First-principles data

r2SCAN+rVV10 run on Rh2PdSb (I4/mmm, tetragonal), nickel dopant on a rhodium site, substituted fraction x = 1/16 finished: density of electronic states g(E) within roughly 0.4 eV on either side of the Fermi level = 0.861 states/eV per atom
TM run on LaPd9In2 (P4/mmm, tetragonal) finished: density of electronic states g(E) within roughly 0.4 eV on either side of the Fermi level = 0.673 states/eV per atom
GGA-PBEsol run on Ca3La3Pd4 (C2) finished: density of electronic states g(E) within roughly 0.4 eV on either side of the Fermi level = 0.756 states/eV per atom
GGA-PBEsol run on CsCl-type CoAl finished: density of electronic states g(E) within roughly 0.4 eV on either side of the Fermi level = 0.503 states/eV per atom
r²SCAN run on Ca6Pd5Ag (Cmmm, orthorhombic), neutral palladium vacancy defect (site 3 of 3), 36-site supercell finished: density of electronic states g(E) within roughly 0.4 eV on either side of the Fermi level = 0.339 states/eV per atom
HSE run on BaAg2Sn2 (I4/mmm, tetragonal), lanthanum dopant on a barium site, substituted fraction x = 1/5 finished: density of electronic states g(E) within roughly 0.4 eV on either side of the Fermi level = 0.319 states/eV per atom
DFT-LDA run on CsCl-type RuSi, rhenium dopant on a silicon site, substituted fraction x = 1/16 finished: density of electronic states g(E) within roughly 0.4 eV on either side of the Fermi level = 0.316 states/eV per atom, spin polarization around the Fermi energy = 12.07 %, total spin magnetic moment of the cell = 2.046 μ_B, maximum local spin moment = 1.370 μ_B
mBEEF run on Ni6HfGe4 (P-6m2, hexagonal), neutral germanium vacancy defect (6-fold site), 33-site supercell finished: density of electronic states g(E) within roughly 0.4 eV on either side of the Fermi level = 0.536 states/eV per atom
HSE run on V13Cr3 (Amm2, orthorhombic) finished: density of electronic states g(E) within roughly 0.4 eV on either side of the Fermi level = 1.060 states/eV per atom
r²SCAN run on PtPd14Cu (Amm2, orthorhombic), neutral platinum antisite on the palladium site (site 1 of 7), 48-site supercell finished: density of electronic states g(E) within roughly 0.4 eV on either side of the Fermi level = 1.572 states/eV per atom
MVS run on Ta4AlC3 (P63/mmc, hexagonal), iron dopant on a tantalum site (3-fold site), 12.5% Fe substitution finished: density of electronic states g(E) within roughly 0.4 eV on either side of the Fermi level = 0.257 states/eV per atom
HSE12 run on LaRu2GeSi (I4mm, tetragonal) finished: density of electronic states g(E) within roughly 0.4 eV on either side of the Fermi level = 0.316 states/eV per atom
HSE run on TiNi4Au (F-43m, cubic), neutral nickel antisite on the titanium site, 24-site supercell finished: density of electronic states g(E) within roughly 0.4 eV on either side of the Fermi level = 0.410 states/eV per atom, spin polarization around the Fermi energy = -22.63 %, total spin magnetic moment of the cell = 7.295 μ_B, maximum local spin moment = 1.066 μ_B
r²SCAN run on Pt2Pd4B (Fddd), neutral B vacancy, 28-atom cell finished: density of electronic states g(E) within roughly 0.4 eV on either side of the Fermi level = 1.099 states/eV per atom
r²SCAN run on Fe3Al4 (C2/m, monoclinic) finished: density of electronic states g(E) within roughly 0.4 eV on either side of the Fermi level = 0.394 states/eV per atom, spin polarization around the Fermi energy = -29.16 %, maximum local spin moment = 2.308 μ_B
HSE run on Zr4GaSnN2 (P-6m2, hexagonal), neutral zirconium antisite on the gallium site, 32-site supercell finished: density of electronic states g(E) within roughly 0.4 eV on either side of the Fermi level = 0.372 states/eV per atom